Computed values

## N_O defect near the interface between amorphous HfO2 and the amorphous InGaZn4O7 beneath it, 4-coordinated site (all Hf) in amorphous HfO2, 5.5 Å away from interface 2
TASK results
remark: one site in one model; shallow levels aren't counted; includes a wider rearrangement of the stack; a more oxidized form may be more stable
thermodynamically stable charge state with E_F at the valence band maximum of amorphous InGaZn4O7: 5 e
q(E_F = E_CBM), a-InGaZn4O7: -1 e

## the reaction RuCl2(CO)3* → RuCl(CO)3* + Cl* on Ru(0001) precovered with 7.9 CO per nm², 1.02 nm² cell
optB88-vdW//rev-vdW-DF2 results
remark: the same calculation in rev-vdW-DF2 missed its lab check on clean surfaces' barriers
transition-state energy relative to the adsorbed reactant: 0.21 eV
apparent activation barrier, referenced to the gas-phase reactant: -2.16 eV
difference in gas-referenced transition-state energy between the covered and clean surfaces (covered − clean): 2.56 eV

## amorphous indium gallium zinc oxide with an atomic ratio of In:Ga:Zn = 1:4:1, O atom (bonded to 1 In and 2 Ga; 3.44 Å from the defect) at an O vacancy (charge +2; the missing O was bonded to 2 Ga and 1 Zn; nearest metals Ga at 2.0 Å, Ga at 2.3 Å, Ga at 2.6 Å, Zn at 2.7 Å and In at 3.4 Å)
DFT (r2SCAN) results
remark: such values missed their lab check; a learned potential made the glass; includes a lasting rearrangement of the glass
electric quadrupole coupling constant C_Q of the O-17 nucleus: 5.07 MHz
η (EFG): 0.44

## MoOCl4(g) + 2 HCOOH(g) = Mo(s) + 2 CO2(g) + (1/2) O2(g) + 4 HCl(g)
CCSD(T) with measured sublimation enthalpies results
298 K reaction enthalpy: 1.36 eV